Computed values

At the hybrid DFT (HSE06) level, Cd substituting for Cu in Cu2InFeSe4 in I-42m (1 in 8) shows a net spin magnetisation per cell of 13 μ_B and a largest on-site spin moment of 3.455 μ_B.
According to r2SCAN+SOC, a substitutional tungsten impurity at the yttrium site (W_Y) (site 2 of 2) in YInO₃ in P6₃cm, No. 185 (substitution level 1/6) (remark: doubtful) has a net spin magnetisation per cell of 1.892 μ_B, a largest on-site spin moment of 1.507 μ_B and a magnitude of the largest atomic orbital magnetic moment of 0.388 μ_B.
At the DFT (r2SCAN) level, a substitutional indium impurity at the silicon site (In_Si) in ZrSi₂O₆ in C2/c, No. 15 (substitution level 1/8) shows a net spin magnetisation per cell of 1 μ_B and a largest on-site spin moment of 0.262 μ_B.
According to PBEsol+SOC, a substitutional manganese impurity at the tin site (Mn_Sn) in SnSb₂Te₄ in R3̄m, No. 166 (substitution level 1/4) has a net spin magnetisation per cell of 4.986 μ_B, a largest on-site spin moment of 4.150 μ_B and a magnitude of the largest atomic orbital magnetic moment of 0.034 μ_B.
At the DFT (r2SCAN) level, a neutral manganese monovacancy (V_Mn) (site 2 of 2) in MgMn₂P₂O₈F₂ in P1, No. 1 (supercell of 30 atoms) (remark: doubtful: the cell isn't fully relaxed) shows a net spin magnetisation per cell of 9 μ_B and a largest on-site spin moment of 2.662 μ_B.
According to DFT-PBEsol, a substitutional selenium impurity at the chlorine site (Se_Cl) in CsClF₂ in C2/m, No. 12 (substitution level 1/8) has a net spin magnetisation per cell of 1 μ_B and a largest on-site spin moment of 0.334 μ_B.
According to WC, O substituting for F in CaNiF6 in R-3 (1 in 24) has a net spin magnetisation per cell of 1 μ_B and a largest on-site spin moment of 0.938 μ_B.
At the DFT (r2SCAN) level, a substitutional yttrium impurity at the silver site (Y_Ag) in AgBC₄N₄ in P4̄3m, No. 215 (substitution level 1/4) shows a net spin magnetisation per cell of 2 μ_B and a largest on-site spin moment of 0.226 μ_B.
At the DFT (r2SCAN) level, Ni substituting for Pt (next to 2 Cu and 10 Pt) in Pt8Cu in I4/mmm (4.17% Ni) (remark: doubtful) shows a net spin magnetisation per cell of 2.097 μ_B.
According to PBEsol+D3(BJ), Te substituting for Cl (site 1 of 3) in CsAlCl4 in Pnma (1 in 32) has a net spin magnetisation per cell of 1 μ_B and a largest on-site spin moment of 0.822 μ_B.
At the DFT-PBEsol level, neutral interstitial lithium (Liᵢ) in TiP₂S₆ in R3, No. 146 (supercell of 36 atoms) shows a net spin magnetisation per cell of 1 μ_B and a largest on-site spin moment of 0.335 μ_B.
At the DFT (r2SCAN) level, a substitutional nitrogen impurity at the oxygen site (N_O) in Sr₂ZrMnO₆ in Fm3̄m, No. 225 (substitution level 1/24) (remark: not the ground state) shows a net spin magnetisation per cell of 11 μ_B and a largest on-site spin moment of 2.594 μ_B.
According to BEEF-vdW, a substitutional cadmium impurity at the aluminum site (Cd_Al) in δ-LiAlO₂ (substitution level 1/10) has a net spin magnetisation per cell of 0.999 μ_B and a largest on-site spin moment of 0.202 μ_B.
At the SCAN level, a substitutional bismuth impurity at the tin site (Bi_Sn) in Cd₂SnGeP₄ in I4̄, No. 82 (substitution level 1/4) (remark: doubtful) shows a net spin magnetisation per cell of 0.111 μ_B and a largest on-site spin moment of 0.011 μ_B.
At the r2SCAN+D3(BJ) level, a substitutional arsenic impurity at the sulfur site (As_S) in ε-In₂S₃ (substitution level 1/18) shows a net spin magnetisation per cell of 1 μ_B and a largest on-site spin moment of 0.424 μ_B.
At the DFT-PBEsol level, a substitutional tin impurity at the arsenic site (Sn_As) in ScAsO₃ in R3m, No. 160 (substitution level 1/7) shows a net spin magnetisation per cell of 1 μ_B.
According to DFT (r2SCAN), Sb substituting for Se in Y2CdSe4 in I41/amd (1 in 16) (remark: doubtful) has a net spin magnetisation per cell of 1 μ_B.
At the DFT (r2SCAN) level, a substitutional hydrogen impurity at the oxygen site (H_O) (site 1 of 2) in CdBi₂PbO₆ in R3, No. 146 (substitution level 1/24) shows a net spin magnetisation per cell of 1 μ_B and a largest on-site spin moment of 0.200 μ_B.
At the DFT-PBEsol level, a substitutional oxygen impurity at the nitrogen site (O_N) (next to 4 B) in AlBN₂ in C222, No. 21 (biaxially strained by +3% in the (110) plane ({100} in cubic notation), substituted fraction 1/16) (remark: doubtful) shows a net spin magnetisation per cell of 0.088 μ_B and a largest on-site spin moment of 0.001 μ_B.
According to DFT (r2SCAN), a substitutional gallium impurity at the cadmium site (Ga_Cd) in Cs₂CdS₂ in Ibam, No. 72 (substitution level 1/6) has a net spin magnetisation per cell of 1 μ_B and a largest on-site spin moment of 0.235 μ_B.
At the DFT (r2SCAN) level, Zn substituting for Tl in NaTl2AlF6 in Fm-3m (1 in 8) shows a net spin magnetisation per cell of 1 μ_B and a largest on-site spin moment of 0.325 μ_B.
At the DFT-PBEsol level, Fe substituting for Si in β-cristobalite SiO2 in I-42d (1 in 8) shows a net spin magnetisation per cell of 4 μ_B and a largest on-site spin moment of 2.871 μ_B.
According to MGGAC, a neutral cadmium antisite on the tin site (Cd_Sn) in Cd₂SnO₄ in C2/m, No. 12 (supercell of 28 atoms) has a net spin magnetisation per cell of 2 μ_B and a largest on-site spin moment of 0.258 μ_B.
According to HLE17, a neutral actinium monovacancy (V_Ac) in Cs₂AcLaS₄ in P2/m, No. 10 (supercell of 32 atoms) has a net spin magnetisation per cell of 2.992 μ_B and a largest on-site spin moment of 0.359 μ_B.